Simulation summary

r2SCAN+rVV10 run on substrate-free HfO₂ film 8 cation layers thick, cut parallel to the (112) plane of the tetragonal P42/nmc crystal, indexing cell 3.6 Å × 3.6 Å × 5.2 Å, H₂O uptake of 1 per 36 Å² per side (remark: not checked against measurements; it may have no barrier to the lower form; sensitive to the arrangement of H; only metastable) finished: average bond length d_avg of O coordinated to 3 metal atoms at the surface with higher E_vac = 2.08 Å, mean QTAIM charge of O coordinated by 3 cations at the surface with the higher vacuum level = -1.30 e, average bond length d of OH with 1 cation neighbor on the higher-vacuum-level side = 1.95 Å, mean QTAIM charge of OH bonded to 1 cation at the surface with the higher vacuum energy level = -0.63 e
r2SCAN+rVV10 run on unsupported 8-cation-layer (011) slab cleaved from ferroelectric o-Hf₀.₅Zr₀.₅O₂ (Pca21), polar axis c, Hf and Zr in alternate planes, at -1.5% biaxial strain, bare, faces named by its polarization as cut (remark: not checked against measurements; the film left that phase as it relaxed, and what it became depends on the search) finished: avg. O bond length (O CN = 3, positive polar face) = 2.13 Å, average Bader charge of 3-fold coordinated O on the positive polar surface = -1.31 e